* unsupported (001) nanosheet comprising 2 cationic layers of m-Hf0.5Zr0.5O2 (P21/c), layer-by-layer Hf/Zr alternation, 2 O per surface exchanged for F (2 F per O) in a 27 Å² cell: r2SCAN+rVV10 (remark: not checked against measurements) interlayer relaxation between cation layers 1 and 2 relative to the bulk (numbered from the surface with the higher vacuum level) 1.4 %
* isolated slab with 6 metal-atom layers built from bulk ferroelectric Pca21 HfO2 in the (100) orientation, c-axis polarization, 1 H2O added to each side of the slab, in-plane cell area 25 Å²: r2SCAN+rVV10 (remark: not checked against measurements) deviation of the cation interplanar spacing d_1,2 from its bulk value (planes indexed from the surface, averaged over the two film surfaces) 0.1 %, deviation of the cation interplanar spacing d_2,3 from its bulk value (planes indexed from the surface, averaged over the two film surfaces) 0.4 %, deviation of the cation interplanar spacing d_3,4 from its bulk value (planes indexed from the surface, averaged over the two film surfaces) 0.3 %
* unsupported (111) nanosheet comprising 5 cationic layers of m-ZrO2 (P21/c), HCl uptake: 1 per 49 Å² per face: r2SCAN+rVV10 (remark: not checked against measurements) deviation of the cation interplanar spacing d_1,2 from its bulk value (planes indexed from the surface, averaged over the two film surfaces) 0.2 %, deviation of the cation interplanar spacing d_2,3 from its bulk value (planes indexed from the surface, averaged over the two film surfaces) 0.4 %